Simulation summary

crystal  symmetry  method  lowest optical phonon frequency at Γ from r2SCAN+U (negative if imaginary) [cm-1]  highest Γ-point phonon frequency without LO-TO splitting (r2SCAN+U) [cm-1]  r2SCAN+U frequency of the lowest cell-doubling zone-boundary phonon (imaginary modes listed as negative) [cm-1]  r2SCAN+U most negative phonon frequency (0 if no imaginary modes) [cm-1]  upper limit of the r²SCAN+U phonon spectrum [cm-1]
V₆O₁₃  C2/m, monoclinic  r2SCAN+U, harmonic  -194  911  -653  -653  911